Simulation summary

thallium bismuth vanadium iodide (TlBiVI$_6$) [P312] by r2SCAN+U+rVV10 shifted to the HSE06 gap => real part of the refractive index at 589 nm with the electric field perpendicular to c 2.57, n$_c$(589 nm) 2.50
SrTeSe$_2$ [Cmc2$_1$] by r2SCAN+rVV10 => electron effective mass 0.47 mₑ